Within r2SCAN, the recoil ejection of F from the surface of Si0.5Ge0.5(100)-(2×1):H, one H per dimer atom, with an F areal density of 4.9 nm⁻² replacing H (outermost F coordinated to 1 Si of the surface, kicked straight out along the normal, lateral cell area 1.22 nm², 0 K) is found to have a r(F–Si) of the bond to the substrate prior to the kick of 1.58 Å and an initial Bader charge of the F recoil atom of -0.84 e.